crystal	system	functional	remark	core-level W 4f7/2 binding energy (from the Fermi level, calibrated to one measured line) [eV]	core-level W 4f7/2 binding-energy shift (relative to the substrate's own line) [eV]
bare W(110)	surface W atom (bonded to 10 W, and to Al of the adsorbate; level with the adsorbate-free surface's top heavy atom) beside intact adsorbed AlMe2(OiPr), coverage 0.88 per nm²	PBEsol ΔSCF on r2SCAN+rVV10 geometries	its lab check passed, but had no case like this; at best metastable, as a reacted form is lower	31.06	-0.33